Q: What does r2SCAN+rVV10 give for a surface Mo atom (bonded to 10 Mo, and to W and 2 Cl of the adsorbate; 0.1 Å above the adsorbate-free surface's top heavy atom) beside intact adsorbed WOCl4 on bare Mo(110) (coverage 0.89 per nm²) (remark: partly dissociated, with a bond stretched by over 18%; at best metastable, as a reacted form is lower)?
A: The shortest bond length Mo-Mo is 2.68 Å, the longest bond length Mo-Mo is 3.39 Å, the bond length Mo-W (to the adsorbate) is 2.62 Å, the shortest bond length Mo-Cl (to the adsorbate) is 2.71 Å and the longest bond length Mo-Cl (to the adsorbate) is 2.72 Å.